When an unsupported 6-cation-layer (010) slab cleaved from ferroelectric o-HfO2 (Pca21) (polar axis c, 2×1 cell, bare, doped with 2 N for O and 1 O vacancy per 53 Å² cell, dopants in the outermost cation layer at the face with the higher vacuum level before doping) is calculated with one-shot HSE06 on r2SCAN+rVV10 orbitals and geometries (remark: not checked against measurements), the nitrogen doping energy ΔE for film + NH3 → doped film + H2O is 2.455 eV per N. We ran r2SCAN on HSE06 geometries on Bi_Ga in monoclinic Ga2O3 (charge +1, spin 1/2, on the Ga site with 6 O at a mean 2.00 Å, about Cs symmetry, nucleus: O with 2 Ga at 1.84 Å and 1 Bi at 2.14 Å, 2.14 Å from the atom with the most spin) and found that its ¹⁷O C_Q is 6.74 MHz and its Voronoi atomic spin population ρ is 0.111 electrons. When O-site N near the a-HfO2/a-InGa3Zn2O8 interface (1.5 Å from interface 1 in a-InGa3Zn2O8, coordinated by 2 Ga and 1 Hf) is calculated with HSE06 (remark: one site in one model), the total spin moment in charge state +2 is 1 μB, the d(N–O), shortest bond of the N atom, q = +2 is 1.335 Å, the intrinsic atomic orbital charge, N atom, q = +2 is -0.67 e and the Hirshfeld spin moment of the N atom carrying the most spin, charge state +2 is 0.62 μB. When F_O in amorphous In-Ga oxide (In:Ga = 1:5) is calculated with HSE06 (relaxed in HSE06) (remark: a learned potential made the glass; not checked against measurements), the standard deviation over sites of the Fermi level, counted upwards from the conduction band minimum, at which the ion takes two electrons and parts into a neutral O vacancy and a distant ion (charge +1) is 0.22 eV. We ran LAK on r2SCAN geometries on an O atom (bonded to 3 In; 3.31 Å from the defect) at an O vacancy (charge +2; the missing O was bonded to 3 In; nearest metals In at 2.3 Å, In at 2.4 Å, In at 3.3 Å, In at 3.4 Å and In at 4.0 Å) in amorphous In2O3 (remark: such values missed their lab check; a learned potential made the glass; includes a lasting rearrangement of the glass) and found that its nuclear quadrupole coupling constant C_Q of ¹⁷O is 3.56 MHz. When the reaction Si-O + HCl → Si-Cl + H-O of one molecule with one Si-O bond in amorphous MgSiO3 (at one 1.57 Å bond picked for a low transition state, with the attacked Si bonded to 4 O, and the leaving O to 1 Si and 1 Mg at an angle of 117° to the bond) is calculated with r2SCAN+rVV10 (remark: this method missed its lab check on reaction energies; a learned potential made the glass; other bonds change too; the search is unsure in glasses with a metal; the molecule splits at another bond first; the attacked bond doesn't fully break), the energy change on reaction, starting from the free gas and the gas-free glass (negative when favoured) is 1.12 eV. We ran binary-encounter-Bethe (BEB) theory on G0W0 levels//ωB97X-D3(BJ) on gaseous RuH(PF3)2 (name: hydridobis(trifluorophosphine)ruthenium) (remark: not checked against measurements) and found that its peak electron-impact TICS is 18.9 Å² and its incident electron energy at maximum ionization cross section is 96 eV. We ran HSE06 on a nearest-neighbor N_O–V_La pair in rhombohedral LaAlO3 (R-3c) (global-minimum configuration found for each charge state) (remark: rough, as the host's stress is far from linear; the supercell may bias an open shell's anisotropy; not checked against measurements) and found that its rate of change of the formation energy with equibiaxial tensile strain in (001), charge +1, Fermi level at the top of the valence band is -19 meV/%, its strain derivative of the defect formation energy for uniaxial stress along [100] (tensile strain positive), charge state +1, E_F at the VBM, minimum over defect orientations is -102 meV/% and its formation energy change per unit tensile strain under [100] uniaxial stress, highest value over orientations, q = +1, E_F at the valence band maximum is 47 meV/%. We ran r2SCAN+rVV10 on a neutral P atom on Si's site in clean Si(001)-2×1, strained by +1.5% in its plane (2.44 nm² cell) (remark: its k-points omit Γ, so the gap may be too wide; the reference's carrier lies at the surface, so it depends on that one's depth) and found that its highest occupied level of the slab (with P in the sixth atomic layer, relative to vacuum) is -5.02 eV, its lowest unoccupied level of the slab (with P in the sixth atomic layer, relative to vacuum) is -4.89 eV, its highest occupied level of the slab (with P in the ninth atomic layer, relative to vacuum) is -5.01 eV and its lowest unoccupied level of the slab (with P in the ninth atomic layer, relative to vacuum) is -4.89 eV. We ran PBEsol on In ad-cluster of 5 atoms on Ir(111) (putative global minimum, unreacted with the surface) (remark: the same calculation in r2SCAN+rVV10 missed its lab check; a larger cell may hold a lower, longer shape) and found that its reaction energy for cluster(N) → cluster(N−1) + isolated adatom, all adsorbed is 0.09 eV. We ran rev-vdW-DF2 on Co(EtCp)2 adsorbed on Si-terminated CoSi2(111) precovered with 2.0 (EtCp) per nm² (1.49 nm² cell) (remark: this method missed its lab check on clean surfaces; the search may have missed a lower arrangement of the layer) and found that its adsorption energy E_ads (negative = bound) is -1.01 eV. When an In atom (neighbours O at 2.05, 2.08, 2.09 and 2.22 Å; H at 2.02 Å; nearest metal Zn at 3.15 Å; 2.02 Å from the defect) at an O vacancy holding one H (charge +1; as H on metal; the missing O was bonded to 4 In; nearest metals In at 2.1 Å, In at 2.3 Å, In at 2.3 Å, In at 2.5 Å and In at 3.1 Å) in amorphous In-Ga-Zn-O (In:Ga:Zn = 3:1:1) is calculated with HSE06 ΔSCF on r2SCAN geometries (remark: not checked against measurements; a learned potential made the glass; without the cell's charged background, about 0.2 eV higher per unit of positive charge), the In 3d BE shift vs. mean In BE of the defect-free film is 0.18 eV. When C on N's site next to a vacancy of N in β-Si3N4 (P63/m) (on the N site with 3 Si neighbours at a mean 1.73 Å and the N site with 3 Si neighbours at a mean 1.74 Å, net spin 0 μB at charge 0 and 1 μB at charge -1) is calculated with HISS, the configuration coordinate displacement ΔQ for the 0/-1 transition is 4.47 amu^½ Å and the largest single-atom relaxation between charge states 0 and -1 is 0.65 Å. We ran rev-vdW-DF2 on SiHCl2 adsorbed on Co/Si-terminated CoSi(100) precovered with 3.2 Me-amd per nm² (1.56 nm² cell, Me-amd: N,N'-dimethylacetamidinate) (remark: the layer has a lower arrangement that the search missed) and found that its nearest-neighbour Si_ads–Co_surf distance is 2.22 Å, its shortest adsorbate-surface Si-Si bond length is 2.83 Å, its maximum Cl-Si bond length within the adsorbate is 2.18 Å and its length of the Si–H bond in the adsorbed state is 1.52 Å. We ran harmonic transition-state theory on rev-vdW-DF2 on WO2Cl2(ads) → WO2Cl(ads) + Cl(ads) on WSi2(112) (tetragonal, Si termination, W precoverage 18.5 nm⁻²) (in-plane cell area 1.24 nm²) (remark: this method missed its lab check on clean surfaces' barriers; the surface itself rearranges; an adsorbed state may be short-lived; it may split as it lands; the layer is metastable; may be too fast, as any rise to the separated fragments isn't counted) and found that its log₁₀ of the forward rate constant k_f (s⁻¹) at 200 °C is 9.3, its log₁₀ of the forward rate constant k_f (s⁻¹) at 300 °C is 10.0 and its log₁₀ of the forward rate constant k_f (s⁻¹) at 400 °C is 10.4. We ran rev-vdW-DF2 on Mo(PhMe)2 adsorbed on Mo(110) precovered with 9.1 O per nm² (in-plane cell area 1.75 nm²) (remark: includes a transfer of charge that depends on the cell, and is probably overstated) and found that its maximum Mo-C bond length within the adsorbate is 2.30 Å and its longest C–C bond in the adsorbed species is 1.50 Å. We ran ωB97M-V/SMD//B3LYP-D4 on the aqueous cleavage of the Zn-O bond of Zn(OH)(H2O)2-OZn(OH)(H2O)2 (a cluster model of an oxide of In, Ga, Zn or Sn, such as IGZO or ITO) by HO2⁻ (keeping its O-O bond) (microsolvated by 3 extra waters, 1 mol/L etchant, metal binds the entering ligand first) (remark: this method missed its lab check; includes the metal's uptake of water; the metal may hold too few waters; forms with a further bridge, which can be much lower, were left out) and found that its reactant-complex free energy at 25 °C, referenced to the free reactants is -32.4 kJ mol⁻¹. We ran HSE06 on r2SCAN geometries on an O atom (bonded to 2 Ga and 1 Zn; 3.95 Å from the defect) at an O vacancy with one H 2.3 Å away (charge -1; as H on metal; the missing O was bonded to 1 Ga and 3 Zn; the metals nearest to the vacant site are Ga at 1.5 Å, Zn at 1.7 Å, Zn at 1.7 Å, Zn at 2.6 Å and In at 3.4 Å) in amorphous In-Ga-Zn-O (In:Ga:Zn = 1:3:6) (remark: such values missed their lab check; a learned potential made the glass; metals trap two of the electrons, and in HSE06 such forms are almost never as stable as charge +1) and found that its nuclear quadrupole coupling constant C_Q of ¹⁷O is 4.61 MHz. We ran transition-state theory on HSE06-D3(BJ) on r2SCAN+rVV10 geometries on one P atom on a free-standing trigonal-prismatic (1H) MoS2 monolayer with one missing S in each face at the closest possible spacing (remark: not checked against measurements; bonds of the sheet break open; only between two bound sites, not for getting free; leaving the opening costs more; rough, by a factor of ten or more; no tunnelling) and found that its log₁₀ of the rate in s⁻¹ of crossing the membrane's permeation barrier from the landing site (T = 25 °C) is -19.9 and its log₁₀ of the rate in s⁻¹ of crossing the membrane's permeation barrier from the landing site (T = 400 °C) is -1.7. We ran r2SCAN+rVV10 on a shorted capacitor of tetragonal (P4mm) PbZr0.5Ti0.5O3 (001) between Ir-ended IrAl(001) electrodes (16 cation planes thick, ending in (Zr,Ti)O2 below and PbO above, ordered alloy, CsCl-type IrAl strained to fit the film, abrupt single-domain model, polarized away from the top interface, planes counted from the interface that the polarization points away from) (remark: not checked against measurements; the electrode is strained by up to 5.7%) and found that its Fermi-level density of states of cation layer 1 is 0.17 per eV per cation, its Fermi-level density of states of cation layer 2 is 0.033 per eV per cation, its Fermi-level density of states of cation layer 3 is 0.0088 per eV per cation, its Fermi-level density of states of cation layer 4 is 0.0012 per eV per cation, its Fermi-level density of states of cation layer 5 is 0.00060 per eV per cation and its Fermi-level density of states of cation layer 6 is 4.5e-05 per eV per cation. We ran PBEsol ΔSCF on r2SCAN geometries on a nearest-neighbor Sn_Ga–Zn_Ga pair in zinc-blende GaAs (charge 0, atom: As with 2 Ga at 2.44 Å, 1 Zn at 2.45 Å and 1 Sn at 2.58 Å, 2.5 Å from the defect) (remark: such values missed their lab check; one k-point can split like atoms by about 0.3 eV) and found that its As 3d BE shift vs. pristine crystal is -0.01 eV. We ran rev-vdW-DF2 on the reaction Al(CH3CH(CH2)CH3)2(dmap)* → Al(CH3CH(CH2)CH3)(dmap)* + CH3CH(CH2)CH3* on Al-terminated Ni2Al3(10-11) (dmap: 1-dimethylamino-2-propoxide) and found that its r(Al···C) of the scissile bond in the transition structure is 2.50 Å, its magnitude of the TS imaginary frequency with the slab atoms held fixed is 49 1/cm, its net Bader charge on the adsorbate in the activated complex is -1.52 e and its ZPE(TS) − ZPE(reactant state) is 0.02 eV. When W in place of Ni at the Σ = 5 (310) symmetric tilt grain boundary (tilt axis [001]) in fluorite NiSi2 (replacing Ni at the most open boundary site, coverage of one solute atom per 0.92 nm²) is calculated with r2SCAN (remark: not checked against measurements), the solute binding energy relative to a substitutional site in bulk NiSi2, negative if bound is -0.29 eV. When a free-standing (0001) film of 4 cation layers cut from hexagonal (P-3m1) La2O3 (2×2 slab supercell, top and bottom each binding 1 NH3 per 53 Å² cell, (hkl) in the 3.9 × 3.9 × 6.1 Å setting) is calculated with r2SCAN+rVV10 (remark: not checked against measurements; sensitive to the arrangement of H; the k-mesh can miss a band edge), the average ionization potential of the two surfaces is 4.65 eV, the E_vac − E_CBM averaged over both faces is 0.70 eV and the computed E_gap (counting any surface states) is 3.95 eV. We ran RPBE on r2SCAN geometries on an extra La atom in amorphous Ni60Nb40 (relaxed from the largest voids, mean over sites) (remark: not checked against measurements; a learned potential made the glass; other atoms move most in some hops) and found that its saddle-point solution energy of the lowest-barrier hop vs. bulk La is 3.39 eV. When Br_Si in diamond cubic Si (Fd-3m) (1 × 10²⁰ cm⁻³ defects in the +2 charge state, 1 unpaired electron each, excluding scattering by free carriers) is calculated with PBEsol (partly with r2SCAN force constants) + T-matrix and Boltzmann transport (remark: the same calculation in r2SCAN missed its lab check on dopants that give free carriers; leaves out scattering by the defect's spin or reorientation; from a small supercell, whose images affect the defect strongly), the lattice thermal conductivity at room temperature with defect scattering from the mass difference only is 82.3 W/(m·K) and the lattice thermal conductivity at room temperature with defect scattering from force-constant changes only is 61.9 W/(m·K). We ran r2SCAN on HSE06 geometries on Tc_Al in alpha-Al2O3 (R-3c) (charge +3, spin 1/2, about C1 symmetry, nucleus: Al with 6 O at 1.84 to 1.95 Å, 3.35 Å from the atom with the most spin) (remark: the sign means little, as η is near 1) and found that its quadrupole coupling constant C_Q(²⁷Al) is -2.73 MHz. We ran r2SCAN on a nearest-neighbor Be_In–O_P pair in ZB InP (charge +2, Cs symmetry, local vibrational mode: the 5th highest of 8 found about its light atoms) and found that its wave number within the harmonic approximation is 365 1/cm and its ω_harm (¹⁶O→¹⁸O at defect O) is 365 1/cm. When a C atom (in C5H4; bonded to 2 C, and to 3 Rh of the surface) of the adsorbed product of the step C5H5* → C5H4* + H* (earlier: Cp is adsorbed alone) on clean Rh(111) (coverage = 1.01/nm2) is calculated with PBEsol ΔSCF on r2SCAN+rVV10 geometries (remark: its lab check passed, but had no case like this; the product may have lower forms), the C 1s core-level binding energy relative to E_F (calibrated against one experimental peak) is 284.01 eV. When Co(CO)3(NO)(ads) on (Al,Co)-terminated CoAl(110) with CH3(ads) already present at 4.4 nm⁻² (in-plane cell area 0.91 nm²) is calculated with rev-vdW-DF2 (remark: the layer rearranges into a higher form than its reference, and a lower one may exist), the nearest-neighbour O_ads–Co_surf distance is 2.16 Å, the maximum Co-C bond length within the adsorbate is 2.11 Å, the maximum C-O bond length within the adsorbate is 1.19 Å, the length of the Co–N bond in the adsorbed state is 1.86 Å and the length of the N–O bond in the adsorbed state is 1.49 Å. We ran r2SCAN+rVV10//rev-vdW-DF2 on the elementary step CH3CH(CH3)O* + * → CH3C(CH3)O* + H* on Pt(111) (remark: the same calculation in rev-vdW-DF2 missed its lab check) and found that its barrier height from the adsorbed reactant to the transition state is 0.34 eV. When oxygen diffusion from below toward the Ru(10-11) surface (O adlayer at 15.1 at./nm² (10 at./cell), only the most weakly held atom starting below the surface, from its energetically preferred site within a depth of 2.15 Å to its preferred surface site) is calculated with BEEF-vdW + harmonic transition-state theory on rescaled rev-vdW-DF2 geometries and vibrations (remark: not checked against measurements; a lower route may have been missed; the highest saddle may be that of a move along the surface), the log₁₀(k/s⁻¹) at 200 °C is 0.5, the log₁₀(k/s⁻¹) at 300 °C is 2.7 and the log₁₀(k/s⁻¹) at 400 °C is 4.3.